SrZn₂Sb₂ (Pnma), temperature: 300, bands: hse06, carriers: electrons, doping: 19 / strained cells' stresses (r2SCAN+rVV10) / longitudinal modulus, as AMSET was given it: 76 GPa
Ca₂InGa (Fm3̄m), spin-orbit: if heavy / isotropic Eliashberg theory in r2SCAN / superconducting temperature by isotropic Eliashberg theory in r2SCAN, with any correction for spin-orbit coupling: 1.9 K